pyrochlore Ca₂Ir₂O₇ by DFT-r2SCAN => saturation magnetisation μ_0M_s 0.080 T, P(EF) -51 %
H1 Rh6 Ti2 [Fm3̄m, no. 225] by DFT-r2SCAN => real permittivity ε′ at 633 nm -2.7, imaginary permittivity ε″ at 633 nm 50
O6 Pt2 Rh1 Zn1 [Cmmm, no. 65] by DFT-r2SCAN => elastic stiffness C11 347 GPa, elastic stiffness C12 164 GPa, elastic stiffness C13 133 GPa, elastic stiffness C22 365 GPa, elastic stiffness C23 160 GPa, elastic stiffness C33 342 GPa
Co1 O1 [R3̄m, no. 166] by r²SCAN+U => Co 3d orbital occupancy per atom 7.2, normalized first moment of the occupied Co 3d projected density of states about the VBM -2.92 eV, O 2p orbital occupancy per atom 5.3, normalized first moment of the occupied O 2p projected density of states about the VBM -3.70 eV
C12H17N3O2 [P-1] by r²SCAN+rVV10 => calculated minimum direct energy gap 2.85 eV
Al1 S1 [Imm2, no. 44] by DFT-r2SCAN => calculated minimum direct energy gap 2.61 eV
Pd2Cm2O7 [Fd-3m] by DFT-r2SCAN => magnitude of the Cm spin magnetic moment with spin-orbit coupling 6.02 μB
As2 O7 Zn2 [C2/m, no. 12] by DFT-r2SCAN => Pugh ratio (K/G) 5.26, longitudinal acoustic velocity 5.55 km/s, shear-wave speed cs 2.16 km/s, Debye-averaged speed of sound 2.45 km/s, θD 320 K, minimum phonon thermal conductivity 1.1 W m⁻¹ K⁻¹
Ga3 La3 O12 Y2 [Ia3̄d, no. 230] by DFT-r2SCAN => electron band mass 0.48 m₀
Ag2 Ge1 Te4 Tl2 [Fmm2, no. 42] by r²SCAN+rVV10 => Tl 6s orbital occupancy per atom 1.9, normalized first moment of the occupied Tl 6s projected density of states about the VBM -5.16 eV, Tl 6p orbital occupancy per atom 1.1, Ag 4d orbital occupancy per atom 9.9, normalized first moment of the occupied Ag 4d projected density of states about the VBM -4.24 eV, Ge 4s orbital occupancy per atom 1.4
Mg1 Sn2 Sr1 Zn1 [I4̄m2, no. 119] by DFT-r2SCAN => average volume of strontium atoms by Bader partitioning 21.7 Å^3, average volume of magnesium atoms by Bader partitioning 7.5 Å^3, average volume of zinc atoms by Bader partitioning 21.7 Å^3, average volume of tin atoms by Bader partitioning 40.5 Å^3
CsRbWSe4 [P21/m] by r²SCAN+rVV10 => minimum W–Se interatomic distance 2.31 Å, minimum Rb–Se interatomic distance 3.41 Å, minimum Cs–Se interatomic distance 3.68 Å